Simulation summary

DFT-PBEsol predicts that Ti3RuCoCu in I4/mmm (+1.5% biaxial strain in the (001) plane) has a magnetic moment of 0.10 μB per atom.
DFT-HSE06 gives GdSH in P-6m2 a magnetic moment of 2.33 μB per atom.
AM05 predicts that Pt4Ni4Ga in I4/mmm has a magnetic moment of 0.17 μB per atom.
DFT-HSE06 predicts that trigonal Ag2 Cr1 O2 in P-3m1 (120° spiral magnetic order) has a magnetic moment of 0.00 μB per atom.
DFT-r2SCAN predicts that rhombohedral Cl6 Hg1 Mn1 Na2 in R3 (AFM, alternating (0001) planes) has a magnetic moment of 0.00 μB per atom.
DFT-HSE06 predicts that VHf3S4Te4 in P3m1 (+2.4% shear strain between [11-20] and [0001]) has a magnetic moment of 0.14 μB per atom.
r2SCAN+SOC predicts that trigonal S2 Se4 V1 Zr2 in P3m1 has a magnetic moment of 0.12 μB per atom.
DFT-r2SCAN predicts that orthorhombic Fe2 O2 Sc1 Y5 in Amm2 (in the Y5ScGa2O2 lattice) has a magnetic moment of 0.32 μB per atom.
DFT-PBEsol gives monoclinic Co2 Pt1 in C2/m (parallel spin configuration) a magnetic moment of 1.25 μB per atom.
DFT-PBEsol predicts that orthorhombic Gd4 P1 Sn1 Te2 in Imma (C2/m ordering, 62% unlike pairs) has a magnetic moment of 3.47 μB per atom.
DFT-PBEsol predicts that cubic Fe2 V1 in Fd-3m (remark: doubtful) has a magnetic moment of 0.30 μB per atom.
DFT-PBEsol gives tetragonal Au4 Ni3 in I4/mmm (ferromagnetic order) a magnetic moment of 0.14 μB per atom.
DFT-HSE06 predicts that trigonal sodium chromium disulfide (NaCrS2) in P-3m1 has a magnetic moment of 0.75 μB per atom.
GAM predicts that orthorhombic Ca2 O3 S3 V2 in Fmm2 (remark: not the ground state) has a magnetic moment of 0.20 μB per atom.
DFT-r2SCAN gives C1b NiMnSb a magnetic moment of 1.34 μB per atom. Measurements on it find a saturation moment per atom of 1.31 μB (cubic).
DFT-PBEsol predicts that tetragonal Mg1 Mn1 Se2 in P-4m2 ((001) biaxial strain, ε = -1%) has a magnetic moment of 1.25 μB per atom.
MS-B86bl predicts that tetragonal Co1 Cu1 Ti1 in I4mm (at 7.5 GPa) has a magnetic moment of 0.20 μB per atom.
DFT-PBEsol predicts that tetragonal Cr1 Pd6 Rh1 in P4/mmm (remark: doubtful) has a magnetic moment of 0.00 μB per atom.
WC gives cubic Ge1 Mn3 in Pm-3m (-3% strain applied along the [001] axis) a magnetic moment of 1.25 μB per atom. Experiment gives unstrained Ge1 Mn3 (D0_22, I4/mmm) a saturation moment per atom of 0.23 μB (298 K, composition Mn3.4Ge).
PBEsol+SOC gives trigonal Se6 Te1 V2 in P-31m (in the Sn2TeSe6 lattice) a magnetic moment of 0.23 μB per atom.
DFT (LDA) gives orthorhombic C1 Mn2 in Pnnm (90° spiral magnetic order) a magnetic moment of 0.00 μB per atom.
HSEsol predicts that orthorhombic Co2 Cr1 Mn1 Zr2 in Cmcm ((100) biaxial strain, ε = -1.5%) has a magnetic moment of 0.83 μB per atom.
WC gives Co7Cu in Fm-3m (on the lattice of Pd7Cu) a magnetic moment of 1.60 μB per atom.
r2SCAN+SOC predicts that tetragonal Co4 Cu2 Ni1 Rh1 in P4/mmm has a magnetic moment of 1.15 μB per atom.
SCAN gives trigonal Ir3 Mn1 Sc2 in P-3m1 a magnetic moment of 0.73 μB per atom.
DFT-PBEsol gives tetragonal americium oxychloride (AmOCl) in P4/nmm ([110] axis strained by +2.25%, remaining dimensions unchanged) a magnetic moment of 2.00 μB per atom.
DFT-r2SCAN predicts that cubic Cr1 Se4 Zn3 in P-43m (AFM, alternating (110) planes) has a magnetic moment of 0.00 μB per atom.
DFT-r2SCAN gives rhombohedral Co1 Fe1 Mn1 Ni1 in R3m ((0001) biaxial strain, ε = +3%) a magnetic moment of 2.14 μB per atom. Experimentally, unstrained Co1 Fe1 Mn1 Ni1 (fcc, Fm-3m) has a saturation moment per atom of 0.19 μB (as-cast, not at 0 K).
DFT-PBEsol gives tetragonal Cr1 K3 O8 in I-42m a magnetic moment of 0.08 μB per atom.
DFT-PBEsol predicts that monoclinic Cr1 N6 Nb5 in C2/m (remark: not the ground state) has a magnetic moment of 0.22 μB per atom.
DFT-PBEsol predicts that monoclinic B4 Fe3 Mn1 in C2/c has a magnetic moment of 0.65 μB per atom.
DFT-r2SCAN gives Co3Ga in Cmcm (spins ferromagnetic) a magnetic moment of 1.19 μB per atom.